Calculated properties

Formula	Space group	Theory	Remark	Result
Si₄C₃Ge	Cm, monoclinic	DFT (PBE)	-	volume 12.6 Å³ per atom
Bi₂InGaO₆	R3, rhombohedral	DFT (PBE)	doubtful: it includes the strain energy of another functional's geometry	formation energy -1.31 eV per atom